First-principles data

Within LDA, AuCu3-type YSn3 (space group Pm-3m) is found to have a mean Fermi velocity of 7.282 10⁵ m/s.